Simulation summary

According to HSE06, the (110) surface plane of DyLiRb₂Br₆ (space group Fm3̄m) (terminated by a half-occupied layer of Br, with Rb₂LiDyBr₂ beneath, from the bulk band edges) (remark: 4f levels left out) has an E_vac − E_CBM of 2.39 eV. According to r2SCAN with HSE06 band edges, the nitrogen vacancy in Ga₂InN₃ (space group Cmc2₁) (on the 4a site, fractional coordinates 0, 0.19, 0.59) has a ZPL of the conduction-band-to-defect transition (initial charge state +2) of 1.89 eV, a reorganisation energy λ for electron capture by a centre of charge +2 of 0.63 eV, a mean phonon energy E_ph for capture of an electron by the +2 charge state of 34 meV, a lower-bound Huang-Rhys factor for capture of an electron by the defect with charge +2 of 18.3, a classical activation energy for non-radiative electron capture by a centre of charge +2 of 0.64 eV and an emission peak energy for radiative electron capture in charge state +2 of 1.26 eV.